First-principles data

[DFT-r2SCAN] O dangling bond (backed by one Si) with added F near the interface of SiO2 on Si(001) (model 2), 3.8 Å into the amorphous SiO2 from interface 2 (remark: one site in one model; one charge is only metastable; a lower structure may be missing; the passivant doesn't stay bonded at the defect; the defect moves or rebonds away from this site; a nearby site is lower; a lower state of another sort isn't counted; its depth differs with its charge; the same calculation in HSE06 missed its lab check): 0/-1 CTL with respect to the VBM of Si = -1.71 eV
[HISS] vacant O site near the junction of HfSiO4 with the (001) surface of Si, 5.6 Å into the amorphous HfSiO4 from interface 1, the upper (001) face of Si against HfSiO4, at a site bonded to 1 Hf + 1 Si (remark: one site in one model; not converged with the cell's size; a lower structure may be missing; the same calculation in HSE06 missed its lab check): +2/0 CTL with respect to the VBM of Si = 0.01 eV
[HISS] interstitial Si near the interface of Si4O5N2 on Si(001), 1.2 Å into the Si from interface 1, bonded to 1 N + 1 O + 1 Si at charge +2, bonded to 1 N + 3 Si at charge 0 (remark: one site in one model; a metastable level in HSE06; the same calculation in HSE06 missed its lab check): +2/+1 CTL with respect to the VBM of Si = 0.72 eV, +1/0 CTL with respect to the VBM of Si = 0.49 eV